PBEsol gives the rocksalt HfC (001) surface (13.8 Å film) a DOS near E_F (about ±0.2 eV) of 0.128 states/eV per atom. BLYP gives the trigonal ZrAlN2 (10-10) surface (space group P-3m1, #164) (5.2 Å film) a DOS near E_F (about ±0.2 eV) of 0.499 states/eV per atom. PW91 predicts that the L1₀-ordered AuAg (101) surface (14.4 Å film) has a DOS near E_F (about ±0.2 eV) of 0.299 states/eV per atom. PBEsol gives the orthorhombic WMoO4 (100) surface (space group Cmmm, #65) (10.5 Å film) a DOS near E_F (about ±0.2 eV) of 0.411 states/eV per atom. LDA gives tetragonal Hf3Ge2 (space group P4/mbm, #127) a DOS near E_F (about ±0.2 eV) of 0.704 states/eV per atom. PBE gives the trigonal Hf2ZrCN2 (10-10) surface (space group P-3m1, #164) (8.4 Å film) a DOS near E_F (about ±0.2 eV) of 0.326 states/eV per atom. MS2 predicts that the (111) surface of LiAu3 (space group Pm-3m) (9.2 Å film) (remark: doubtful) has a DOS near E_F (about ±0.2 eV) of 0.286 states/eV per atom. r2SCAN gives a (10-10) film of Ag3In (about 8 Å thick, with Au for the outermost In) (remark: doubtful) a DOS near E_F (about ±0.2 eV) of 0.309 states/eV per atom. LDA gives monoclinic ZrVSe2Te2 (space group Pm, #6) a DOS near E_F (about ±0.2 eV) of 0.612 states/eV per atom, a spin polarization near E_F of 45.12 % and a maximum spin magnetic moment on a single atom of 1.021 Bohr magnetons. r2SCAN gives Cu3Sn (space group P63/mmc) (remark: doubtful) a DOS near E_F (about ±0.2 eV) of 0.281 states/eV per atom. PBEsol gives the orthorhombic ZrVP (001) surface (space group Pnma, #62) (3.9 Å film) a DOS near E_F (about ±0.2 eV) of 1.063 states/eV per atom. PBE predicts that the (100) surface of WTiO4 (space group Imm2) (4.0 Å film) (remark: doubtful) has a DOS near E_F (about ±0.2 eV) of 0.291 states/eV per atom and a spin polarization near E_F of -11.23 %. PBEsol predicts that the rhombohedral AgInSSe (11-20) surface (space group R3m, #160) (5.8 Å film) has a DOS near E_F (about ±0.2 eV) of 0.492 states/eV per atom. LDA predicts that a freestanding sheet of rhombohedral TaS2 (space group R-3m, #166) (3 layers) (remark: doubtful: the differences between the cells may be largely numerical noise or rounding) has a DOS near E_F (about ±0.2 eV) of 0.496 states/eV per atom. rev-vdW-DF2 predicts that the α-TiO (100) surface (space group C2/m, #12) (9.7 Å film) has a DOS near E_F (about ±0.2 eV) of 0.523 states/eV per atom. PBE+D3(BJ) gives a freestanding sheet of orthorhombic WTe2 (2 layers) a DOS near E_F (about ±0.2 eV) of 0.191 states/eV per atom.